Computed values

compound  symmetry  case  observed  functional  remark  result
BiMg2TaO6  R3  -  -  an optimally tuned hybrid (PBE-based)  -  tuned amount of Fock exchange in the short range 24.4 %; ⟨r²⟩ − ⟨r⟩² of the Wannier function used for tuning 1.02 Å²
NaLi11Cu6Sn6  P3m1  -  -  r²SCAN+rVV10  -  theoretical density 5.29 g cm⁻³; E_coh per atom 2.98 eV/atom; total density of states (TDOS) at EF 0.267 per eV per atom
NbO  Pm-3m  -  density 7.3 g/cm³ (cubic, theoretical density), cohesive energy 7.3 eV per atom (heat of atomization of crystalline solid)  r2SCAN meta-GGA  -  theoretical density 7.23 g cm⁻³; E_coh per atom 6.83 eV/atom; total density of states (TDOS) at EF 0.347 per eV per atom
InGaF6  R-3  -  -  HSE06 hybrid DFT  -  computed direct band gap 7.13 eV
Ag₃(SO₄)₄  P-1  -  -  r2SCAN meta-GGA  the magnetic order is undecided  max. atomic moment 0.47 Bohr magnetons; magnetization 0.04 T; lowest energy among non-FM spin configurations, referenced to FM -1 meV per magnetic atom
OsSiTe  P21/c  -  -  r²SCANh  -  computed direct band gap 1.57 eV; computed band gap in the presence of spin-orbit coupling 1.17 eV; theoretical density 10.36 g cm⁻³; ΔE vs. competing phases 192 meV/atom
ZnBe₃Te₄  P3m1  -  -  HSE06 hybrid DFT  -  computed direct band gap 2.98 eV; computed band gap in the presence of spin-orbit coupling 2.29 eV
perovskite lanthanum vanadium trioxide  Pnma  -  -  r²SCAN+U  -  shear elastic modulus 87 GPa; Young's modulus 224 GPa
Pt2AlGe  Pmc21  (110) surface, slab: large  -  the study of adsorption in BEEF-vdW (on RPBE's structures)  -  BEEF-vdW error estimate for E_ads(O) 0.54 eV; Bayesian error estimate for the CO adsorption energy (BEEF-vdW) 0.14 eV; BEEF-vdW ensemble uncertainty in the adsorption energy difference between O and CO 0.62 eV
MgMoO₃  P-1  -  -  r²SCANh  -  computed direct band gap 0.91 eV; computed band gap in the presence of spin-orbit coupling 0.90 eV; theoretical density 5.41 g cm⁻³; ΔE vs. competing phases 118 meV/atom
NaBa₂BiSe  P6₃/mmc  -  -  r2SCAN meta-GGA  -  shear elastic modulus 19 GPa; Young's modulus 46 GPa
Rb2TiF6  P-3m1  (10-10) surface  -  r²SCAN+U+rVV10  -  surface energy σ 0.33 J/m²
LaRu₂Si  I4₁/amd  -  -  r²SCAN+rVV10  -  ΔEf -0.61 eV/atom
Ti7Cd2Ga2B8  Pmn21  -  -  r2SCAN meta-GGA  -  theoretical density 5.62 g cm⁻³; ΔE vs. competing phases 85 meV/atom; E_coh per atom 5.50 eV/atom; total density of states (TDOS) at EF 0.42 per eV per atom
Nb₁₄CoB₃₀  P6/mmm  -  -  r2SCAN meta-GGA  -  magnetic moment 0.00 Bohr magnetons per atom
Ba₂CaHfH₂O₄  P4/mbm  -  -  r2SCAN meta-GGA  -  magnetic moment 0.00 Bohr magnetons per atom